Computed values

formula & symmetry & theory & m$_{h}$* along the heaviest direction [m0] & energy separation between the highest and second-highest valence bands at the VBM k-point [eV] & smallest vertical gap to the next band up among states near the conduction band edge [eV] & closest approach in energy of the top valence band to the next lower band around the VBM [eV] & mean effective mass m* of the heavier charge carrier [m0] & electron–hole mass asymmetry (larger mean mass divided by smaller) \\
\hline
TlTaF6 & R-3 & r²SCAN & 1.93 & 1.62 & 0.00 & 1.51 & 7.81 & 4.17 \\